DFT results

1. Ba2Ir3Pt (C2/c): r2SCAN density of states within about 0.4 eV of the Fermi energy 0.812 states/eV per atom
2. Ta6VCrMn8 (I4/mmm): SCAN+rVV10 density of states within about 0.4 eV of the Fermi energy 0.489 states/eV per atom